DFT results

| Compound | System | Functional | Remark | Isotropic ¹⁷O hyperfine coupling a [MHz] | Axial ¹⁷O hyperfine coupling b (A∥ = a + 2b) [MHz] | Quadrupole coupling eQVzz/h of ¹⁷O [MHz] | Field-gradient asymmetry η | Net spin on the atom (in its Voronoi cell) [electrons] | Net s spin on the atom (in its PAW sphere) [electrons] |
|---|---|---|---|---|---|---|---|---|---|
| monoclinic HfO2 | complex formed by Sc substituting for Hf and In substituting for Hf, charge -1, spin 1/2, about C1 symmetry, nucleus: O with 2 Hf at 2.02 to 2.09 Å and 1 In at 2.10 Å, 2.67 Å from the atom with the most spin | HSE06 | a lower, rearranged state exists | -6.66 | -5.18 | -2.32 | 0.71 | 0.028 | 0.001 |